First-principles data

Within r²SCAN+U, NiPtGeO6 (space group P-31c) (at 300 K) is found to have an ω at 50% κ_ph accumulation (100 nm grains) of 90 cm⁻¹ and an ω at 90% κ_ph accumulation (100 nm grains) of 191 cm⁻¹.
Zn2AlO2N (space group Cmc2_1, No. 36) (300 K) was studied in r2SCAN, where its ω at 50% κ_ph accumulation (100 nm grains) equals 94 cm⁻¹ and its ω at 90% κ_ph accumulation (100 nm grains) equals 184 cm⁻¹.
Within r2SCAN, B2SeS2 (space group I4_1md, No. 109) (300 K) is found to have an ω at 50% κ_ph accumulation (100 nm grains) of 122 cm⁻¹ and an ω at 90% κ_ph accumulation (100 nm grains) of 291 cm⁻¹.
Within r²SCAN+rVV10, Rb3Cu2Cl7 (space group Ccce) (at 300 K) is found to have an ω at 50% κ_ph accumulation (100 nm grains) of 33 cm⁻¹ and an ω at 90% κ_ph accumulation (100 nm grains) of 105 cm⁻¹.
Within r2SCAN, RaZnAsF (space group P4/nmm) (at 300 K) is found to have an ω at 50% κ_ph accumulation (100 nm grains) of 55 cm⁻¹ and an ω at 90% κ_ph accumulation (100 nm grains) of 189 cm⁻¹.
Ba3SeF3 (space group R-3, No. 148) (300 K) was studied in r²SCAN+rVV10, where its ω at 50% κ_ph accumulation (100 nm grains) equals 41 cm⁻¹ and its ω at 90% κ_ph accumulation (100 nm grains) equals 85 cm⁻¹.
Cd2GeP4 (space group Pnma) (at 300 K) was studied in r2SCAN, where its ω at 50% κ_ph accumulation (100 nm grains) equals 53 cm⁻¹ and its ω at 90% κ_ph accumulation (100 nm grains) equals 151 cm⁻¹.
Within r2SCAN, LuGaO3 (lutetium gallium oxide) (space group P6_3cm, No. 185) (600 K) is found to have an ω at 50% κ_ph accumulation (100 nm grains) of 74 cm⁻¹ and an ω at 90% κ_ph accumulation (100 nm grains) of 173 cm⁻¹.
Within r²SCAN+U, CoGaAlO4 (cobalt gallium aluminum oxide) (space group P4_122, No. 91) (600 K) is found to have an ω at 50% κ_ph accumulation (100 nm grains) of 90 cm⁻¹ and an ω at 90% κ_ph accumulation (100 nm grains) of 198 cm⁻¹.
Within r²SCAN+U, Sr6CoRu2O12 (strontium cobalt ruthenium oxide) (space group C2/m, No. 12) (600 K) is found to have an ω at 50% κ_ph accumulation (100 nm grains) of 62 cm⁻¹ and an ω at 90% κ_ph accumulation (100 nm grains) of 508 cm⁻¹.
Sr2TeI2 (space group P-3m1, No. 164) (300 K) was studied in r²SCAN+rVV10, where its ω at 50% κ_ph accumulation (100 nm grains) equals 38 cm⁻¹ and its ω at 90% κ_ph accumulation (100 nm grains) equals 86 cm⁻¹.
Within r2SCAN, K4CaNp3O12 (space group Im-3m) (at 300 K) is found to have an ω at 50% κ_ph accumulation (100 nm grains) of 80 cm⁻¹ and an ω at 90% κ_ph accumulation (100 nm grains) of 415 cm⁻¹.